First-principles data

Compound  Space group  Method  Unit-cell parameter a [Å]  Cell length c [Å]  Mass density [g cm⁻³]  Mean nearest-neighbour (NN) spacing [Å]
TaTiRu2  P4/mmm  DFT-r2SCAN  4.406  3.118  11.82  2.699